Within r2SCAN+rVV10, K3PaU2Te6 (C2/m) is found to have an electronic density of states N(EF) with SO coupling of 0.35 per eV per atom.

Within r2SCAN+rVV10, Ag2CuPTe4 (I-4) is found to have an electronic density of states N(EF) with SO coupling of 0.018 per eV per atom.

Within DFT (r2SCAN), Ir2CuGa2 (P4/mbm) is found to have an electronic density of states N(EF) with SO coupling of 0.31 per eV per atom.

Within DFT (r2SCAN), Ba4SrSb3O12 (Im-3m) is found to have an electronic density of states N(EF) with SO coupling of 0.11 per eV per atom.

Within DFT (r2SCAN), ZrNiIr (Imma) is found to have an electronic density of states N(EF) with SO coupling of 1.01 per eV per atom and a cohesive energy Ec including the spin-orbit interaction of 6.19 eV/atom.

Within DFT (r2SCAN), Mn3Am2Sb4S12 (C2/m) is found to have an electronic density of states N(EF) with SO coupling of 0.52 per eV per atom.

Within DFT (r2SCAN), PtCuAl (C2/m) is found to have an electronic density of states N(EF) with SO coupling of 0.35 per eV per atom and a cohesive energy Ec including the spin-orbit interaction of 4.88 eV/atom.

Within DFT (r2SCAN), Hf3FeIr2 (Cmmm) is found to have an electronic density of states N(EF) with SO coupling of 0.57 per eV per atom and a cohesive energy Ec including the spin-orbit interaction of 6.66 eV/atom.

Rh2Bi3 (P6_3/mmc) was studied in DFT (r2SCAN), where its electronic density of states N(EF) with SO coupling equals 0.49 per eV per atom.

Within DFT (r2SCAN), Pt9AgIn2 (P4/mmm) is found to have an electronic density of states N(EF) with SO coupling of 0.92 per eV per atom.

Mg2Pd8Pt3 (P-1) was studied in DFT (r2SCAN), where its electronic density of states N(EF) with SO coupling equals 1.19 per eV per atom.

YZrAu6 (Pmm2) was studied in DFT (r2SCAN), where its electronic density of states N(EF) with SO coupling equals 0.38 per eV per atom.

CaPt2ZnAl (I-4m2) was studied in DFT (r2SCAN), where its electronic density of states N(EF) with SO coupling equals 0.34 per eV per atom and its cohesive energy Ec including the spin-orbit interaction equals 4.39 eV/atom.

Sc4SnC2Bi (P-6m2) was studied in DFT (r2SCAN), where its electronic density of states N(EF) with SO coupling equals 0.45 per eV per atom.

Ca2Ni4IrGe3 (P-4m2) was studied in DFT (r2SCAN), where its electronic density of states N(EF) with SO coupling equals 0.83 per eV per atom.

RhIr2Zn5 (I4/mmm) was studied in DFT (r2SCAN), where its electronic density of states N(EF) with SO coupling equals 0.30 per eV per atom and its cohesive energy Ec including the spin-orbit interaction equals 3.48 eV/atom.

Within r2SCAN+rVV10, Y3Bi2Te (Immm) is found to have an electronic density of states N(EF) with SO coupling of 0.32 per eV per atom.

LiIrPt2 (Cmmm) was studied in DFT (r2SCAN), where its electronic density of states N(EF) with SO coupling equals 0.51 per eV per atom and its cohesive energy Ec including the spin-orbit interaction equals 4.96 eV/atom.

Within DFT (r2SCAN), Pt4B3 (C2/c) is found to have an electronic density of states N(EF) with SO coupling of 0.26 per eV per atom and a cohesive energy Ec including the spin-orbit interaction of 5.75 eV/atom.

Y8Si3PTe3 (R-3m) was studied in r2SCAN+rVV10, where its electronic density of states N(EF) with SO coupling equals 0.36 per eV per atom.

Within DFT (r2SCAN), LaPtAuGa2 (P4/nmm) is found to have an electronic density of states N(EF) with SO coupling of 0.50 per eV per atom.

Ca2MnPt4Si3 (P-4m2) was studied in DFT (r2SCAN), where its electronic density of states N(EF) with SO coupling equals 0.40 per eV per atom and its cohesive energy Ec including the spin-orbit interaction equals 5.16 eV/atom.

Within DFT (r2SCAN), Lu5Re2C7 (Cmmm) is found to have an electronic density of states N(EF) with SO coupling of 0.19 per eV per atom.

CaZnBi2 (P4/nmm) was studied in r2SCAN+rVV10, where its electronic density of states N(EF) with SO coupling equals 0.21 per eV per atom.